Computed values

Task: estimate the scalar-relativistic r²SCAN result for an isolated He⁰–Ba⁰ atom pair (lowest electronic state found).
Answer: HOMO energy at 0.8 Å -2.41 eV, HOMO energy at 0.9 Å -2.44 eV, HOMO energy at 1 Å -2.43 eV, HOMO energy at 1.1 Å -2.39 eV, HOMO energy at 1.2 Å -3.29 eV and HOMO energy at 1.3 Å -3.24 eV

Task: estimate the RPBE//r²SCAN+rVV10 result for the reaction NH2(surface) + HF(g) → F(surface) + NH3(g) on NH<sub>2</sub>/NH-terminated a-Si<sub>3</sub>N<sub>4</sub> after NH<sub>2</sub> → F exchange at 2.6 sites/nm² (rearranged structure) (1.16 nm² cell) (remark: not checked against measurements; its edge-sharing tetrahedra may be unusually reactive; one patch of a glass that a learned potential made).
Answer: average reaction energy from zero to this coverage -1.07 eV and mean differential reaction energy over the coverage step from 1.7 per nm² to this coverage -0.96 eV

Q: What does transition-state theory on r²SCAN+rVV10 give for the reaction Mo(NMe2)4 → Mo(NMe2)3* + NMe2* (Mo(NMe2)4 = tetrakis(dimethylamido)molybdenum) at a full inhibitor layer of (dimethylamino)trimethylsilane (bound by SiMe3(NMe2) → SiC5H14N* + ½ H2; 2.0 per nm²) on clean W(110) surface (1.48 nm² cell, gas at 10 Pa) (remark: not checked against measurements; a product has no bond to the surface, and might desorb; the inhibitors move aside, over an unknown barrier; the product can fall back, so it assumes a further step that takes 1 s; with estimated vibrations)?
A: The log10 of the site-normalized net reaction rate in s⁻¹ at 150 °C, with competing channels neglected is -27.4, the log10 of the site-normalized net reaction rate in s⁻¹ at 250 °C, with competing channels neglected is -23.4 and the log10 of the site-normalized net reaction rate in s⁻¹ at 350 °C, with competing channels neglected is -22.1.

Q: What does transition-state theory on optB88-vdW//r²SCAN+rVV10 (no better than guessing on published processes) give for the initial uptake of tricarbonyl(trimethylenemethane)ruthenium with no inhibitor on bare Ru(0001) versus amorphous SiO2 with 4.1 Si-CH3 per nm² (precursor at 10 Pa) (remark: r2SCAN+rVV10 missed its lab check on sticking probabilities; first steps on ideal surfaces, not a film's selectivity; one patch of a glass that a learned potential made; the slab may have a lower form; this approach missed its lab check on selectivity; uptake on Ru(0001) may be too high; uptake on methylated SiO2 may be too low)?
A: The log10 of the uptake rate on Ru(0001) over that on methylated SiO2 (150 °C) is 15.5, the log10 of the uptake rate on Ru(0001) over that on methylated SiO2 (250 °C) is 12.9 and the log10 of the uptake rate on Ru(0001) over that on methylated SiO2 (350 °C) is 11.2.